Simulation summary

Crystal & Functional & Remark & Electron Schottky barrier [eV] & Hole Schottky barrier [eV] \\
\hline
monolayer WSi2N4 contacted by TiTe2 & r2SCAN+rVV10 with HSE06 band edges & this method failed a lab check: a barrier's change between two contacts, against spectra & 1.996 & 0.698 \\